Simulation summary

## Ba$_{3}$Bi on top of a-HfO$_{2}$
DFT-r2SCAN results
remark: a learned potential made the glass
electrode work function (WF) after interface cleavage: 2.402 eV

## crystalline Ru$_{3}$W on top of a-ZrO$_{2}$, with 4.5 O/nm² at the interface
DFT-r2SCAN results
remark: a learned potential made the glass
electrode work function (WF) after interface cleavage: 5.654 eV
unrelaxed W$_{ad}$: 2.525 J m-2

## crystalline NbN on amorphous Al2O3
DFT-r2SCAN results
remark: a learned potential made the glass
electrode work function (WF) after interface cleavage: 2.939 eV
unrelaxed W$_{ad}$: 1.584 J m-2

## Sb3In on amorphous Al2O3
DFT-r2SCAN results
remark: a learned potential made the glass
electrode work function (WF) after interface cleavage: 4.173 eV
unrelaxed W$_{ad}$: 0.479 J m-2

## crystalline CuNi on top of a-ZrO$_{2}$, with 4.5 O/nm² at the interface
DFT-r2SCAN results
remark: a learned potential made the glass
electrode work function (WF) after interface cleavage: 6.170 eV
unrelaxed W$_{ad}$: 2.383 J m-2

## largely disordered Sr$_{3}$V on top of a-HfO$_{2}$, with 2 O/nm² at the interface
DFT-r2SCAN results
remark: a learned potential made the glass
electrode work function (WF) after interface cleavage: 2.795 eV
unrelaxed W$_{ad}$: 2.914 J m-2

## crystalline TaN on top of a-ZrO$_{2}$, with 2 O/nm² at the interface
DFT-r2SCAN results
remark: a learned potential made the glass
electrode work function (WF) after interface cleavage: 5.875 eV
unrelaxed W$_{ad}$: 2.741 J m-2

## crystalline Ta$_{3}$YN$_{4}$ on top of a-HfO$_{2}$, with 7 O/nm² at the interface
DFT-r2SCAN results
remark: a learned potential made the glass
electrode work function (WF) after interface cleavage: 4.338 eV

## crystalline HfAlC$_{2}$ on top of a-Al$_{2}$O$_{3}$, with 7 O/nm² at the interface
DFT-r2SCAN results
remark: a learned potential made the glass
electrode work function (WF) after interface cleavage: 5.366 eV

## Pb on top of a-ZrO$_{2}$
DFT-r2SCAN results
remark: a learned potential made the glass
electrode work function (WF) after interface cleavage: 3.850 eV
unrelaxed W$_{ad}$: 0.194 J m-2

## crystalline Ir3Zn on amorphous HfO2 with 4.5 O/nm² between them
DFT-r2SCAN results
remark: a learned potential made the glass
electrode work function (WF) after interface cleavage: 5.805 eV
unrelaxed W$_{ad}$: 2.006 J m-2

## VSi3 on amorphous HfO2
DFT-r2SCAN results
remark: a learned potential made the glass
electrode work function (WF) after interface cleavage: 4.711 eV
unrelaxed W$_{ad}$: 1.565 J m-2

## crystalline Tl on amorphous Al2O3
DFT-r2SCAN results
remark: a learned potential made the glass
electrode work function (WF) after interface cleavage: 3.533 eV
unrelaxed W$_{ad}$: 0.295 J m-2

## Os3Ni on amorphous HfO2
DFT-r2SCAN results
remark: a learned potential made the glass
electrode work function (WF) after interface cleavage: 4.712 eV
unrelaxed W$_{ad}$: 2.167 J m-2

## crystalline Hf3TiN4 on amorphous ZrO2 with 2 O/nm² between them
DFT-r2SCAN results
remark: a learned potential made the glass
electrode work function (WF) after interface cleavage: 4.821 eV
unrelaxed W$_{ad}$: 4.821 J m-2

## crystalline CrNi on top of a-ZrO$_{2}$, with 2 O/nm² at the interface
DFT-r2SCAN results
remark: a learned potential made the glass
electrode work function (WF) after interface cleavage: 5.075 eV
unrelaxed W$_{ad}$: 3.208 J m-2